According to r2SCAN, Ca4MgTe3S2 (Imm2, #44) (remark: doubtful: the cell and its end members may not have kept one structure) has an alloy formation enthalpy from the Immm parent compounds Ca4MgS5 and Ca4MgTe5 of 61.14 meV atom⁻¹.